First-principles data

Task: estimate the LDA result for Sn2STe (Pm, monoclinic) (on the lattice of Ge2STe).
Answer: theoretical Eg 0.00 eV